DFT results

HfTi₄Mn (C2/m) was studied in DFT-PBEsol, where its bulk elastic modulus equals 133 GPa.
Within SevenNet-0 (machine-learned potential), MnGaSi (I4/mmm) is found to have a bulk elastic modulus of 165 GPa.
NaLi₃Sr₂O₄ (Cm) was studied in SevenNet-0 (machine-learned potential), where its bulk elastic modulus equals 65 GPa.
TaW₂S₂Se₄ (P3m1) was studied in rVV10, where its bulk elastic modulus equals 46 GPa.
HfTi2Li3 (P4/mmm) was studied in PET-OMat-S (machine-learned potential), where its bulk elastic modulus equals 54 GPa.
Within DFT-HSE06, La₂Ni₂AlSi (P4mm) is found to have a bulk elastic modulus of 55 GPa.
Within PET-OMAD-S (machine-learned potential), VHfTaC₃ (P-3m1) is found to have a bulk elastic modulus of 274 GPa.
Within DFT-PBEsol, HfAu₄Zn (Cmmm) is found to have a bulk elastic modulus of 161 GPa.
Within DFT-PBEsol, NaLiSe (F-43m) is found to have a bulk elastic modulus of 30 GPa.
Fe₂CoPt₂Ni (P4mm) was studied in DFT-PBEsol, where its bulk elastic modulus equals 231 GPa.
PbWO3 (Pm-3m) was studied in vdW-DF3-opt1, where its bulk elastic modulus equals 216 GPa.
BaYIn₂ (P4/mmm) was studied in DFT-PBEsol, where its bulk elastic modulus equals 41 GPa.
YNiB₂ (Amm2) was studied in DFT-r2SCAN, where its bulk elastic modulus equals 135 GPa.
MgLu₃O (Pm-3m) was studied in DFT-PBEsol, where its bulk elastic modulus equals 82 GPa.
CaSc₂SnO₆ (R3) was studied in MACE-MPA-0 (machine-learned potential), where its bulk elastic modulus equals 146 GPa.
Within PET-MAD-S 1.6 (machine-learned potential), MgAg2SiS4 (I-4) is found to have a bulk elastic modulus of 58 GPa.
Within SOGGA11, CaRuGa₂ (P4/mmm) is found to have a bulk elastic modulus of 76 GPa.
Within DFT-PBEsol, AgMnInSe₃ (P1) is found to have a bulk elastic modulus of 53 GPa.
Within PET-OMAD-S (machine-learned potential), AlPS₄ (I-4) is found to have a bulk elastic modulus of 24 GPa.
Within DFT-PBEsol, TlCdRhBr6 (P312) is found to have a bulk elastic modulus of 20 GPa.
Sr₅Mg₃Ge₄ (P-43m) was studied in PET-OMAD-S (machine-learned potential), where its bulk elastic modulus equals 33 GPa.
Within PET-OMAD-S (machine-learned potential), BaCaPbBi (Pmmm) is found to have a bulk elastic modulus of 31 GPa.
MgCdZnTe₂Se (C2) was studied in DFT-HSE06, where its bulk elastic modulus equals 44 GPa.
Within DFT-PBEsol, Nb₈In (Fmmm) is found to have a bulk elastic modulus of 175 GPa.
Within SOGGA, MgCdO₂ (R3m) is found to have a bulk elastic modulus of 109 GPa.
Within HSE12s, In₂AlNSb₂ (P3m1) is found to have a bulk elastic modulus of 60 GPa.
PdAg (Pmmn) was studied in DFT-r2SCAN, where its bulk elastic modulus equals 141 GPa.
Within MACE-MPA-0+D3(BJ) (machine-learned potential), ScIn3O4Cl2Br2 (Fmm2) is found to have a bulk elastic modulus of 19 GPa.
Zr2CS (R3m) was studied in DFT-PBEsol, where its bulk elastic modulus equals 180 GPa. Measurements on Zr2CS (MAX 211) find a bulk modulus of 186 GPa (anvil cell compression).
Within PET-MAD-S 1.6 (machine-learned potential), Mg₂PtSn (P4/mmm) is found to have a bulk elastic modulus of 61 GPa.
Within DFT-HSE06, LaN₂ (C2/c) is found to have a bulk elastic modulus of 100 GPa.
BaZn₂PtAu (I4mm) was studied in MACE-MPA-0 (machine-learned potential), where its bulk elastic modulus equals 65 GPa.